Calculated properties

lone H₂ molecule on free-standing 2D h-BN with an 16-atom vacancy of four rings in a pyrene arrangement, the pore rim of 10 atoms each carrying one H, the relaxed defect's two sides differ, and one is called the upper, in its physisorption well on the upper side by HSE06-D3(BJ) on r2SCAN+rVV10 geometries → computed band gap at Γ for a periodic sheet of 122 atoms 5.76 eV
one Ar atom on defective freestanding ML 1H-WSe₂ (single Se vacancy in the top plane), in its well within the opening by HSE06-D3(BJ) on r2SCAN+rVV10 geometries (remark: new bonds form within the sheet; an electronic state is unsure) → computed band gap at Γ for a periodic sheet of 80 atoms 1.06 eV
lone H atom on free-standing monolayer h-BN with a four-atom defect hole consisting of one B site and its three neighbouring sites, at the transition state for passing through by r2SCAN+rVV10 (remark: bonds of the sheet break open) → computed band gap at Γ for a periodic sheet of 68 atoms 1.02 eV